Formula	Space group	Case	Method	Remark	Result
CsSrF3	P4/mbm	neutral F vacancy (2-fold site), 30-atom cell	r2SCAN	-	average outward relaxation of the first-neighbor shell around the defect -0.020 angstrom; max. displacement of host atoms 0.181 angstrom
K2 Mg2 O7 Si2(10-10) surface	P-31m	4.4-Å-thick slab	sX-LDA	-	ionization potential (IP) 5.40 eV
S1 Zr2(11-20) surface	P-3m1	10.6-Å-thick slab	HSE06	-	work function φ 3.21 eV
Br1 Cl1 Cu1 O2 Sr2(100) surface	I4mm	9.8-Å-thick slab	r2SCAN	-	mean nearest-neighbour distance 2.385 angstrom; geometric slab thickness excluding atomic radii 8.514 angstrom; closest atom–atom distance 1.908 angstrom
Cl6 Cs2 K1 Rh1(110) surface	Fm-3m	14.9-Å-thick slab	HISS+SOC	-	electron affinity (EA) 3.31 eV
antiperovskite Sc3InN	Pm-3m	Li_In defect, 1 out of 8	HSE06	doubtful: it includes the strain energy of another functional's geometry	substitution energy E_sub 2.06 eV
Ag2 Co2 O6 Te1	C2/m	-	r2SCAN	-	volume 13.8 Å3/atom
ordered YGa1.5Al1.5	R-3m	Y_Ga (q = 0) defect, 32-atom host supercell	r2SCAN	-	average outward relaxation of the first-neighbor shell around the defect 0.064 angstrom; max. displacement of host atoms 0.564 angstrom